compound, symmetry, theory, V/N [Å³/atom]
Sc2O, P-3m1, rMS-RPBEl, 16.1
Fr₄ZnSb₂, #166, PBEsol+SOC, 52.0
Ba₂LuAsO₆, #225, BLYP, 14.4
Ga₂Al₃O₈, #12, DFT (LDA), 9.5